DFT results

hybrid DFT (HSE06) run on SrCa2Bi2 [P-3m1] finished: theoretical band gap = 1.41 eV
DFT (r2SCAN) run on HfCu2 [P6/mmm], +0.75% biaxial strain parallel to (0001) finished: theoretical band gap = 0.00 eV
hybrid DFT (HSE06) run on In3Ga2B2As7 [R3m] finished: theoretical band gap = 0.00 eV
rev-vdW-DF2 run on LaZrPb [P4/nmm] finished: theoretical band gap = 0.00 eV
DD-r²SCANH run on Ag2ZnSiS2TeSe [Cm] finished: theoretical band gap = 1.41 eV
TM run on NiZnAl [P42/mmc], keeping the NiZnGa lattice finished: theoretical band gap = 0.00 eV
hybrid DFT (HSE06) run on ZrIr [Cmcm] finished: theoretical band gap = 0.00 eV
hybrid DFT (HSE06) run on K2RbIrH6 [Fm-3m] finished: theoretical band gap = 4.72 eV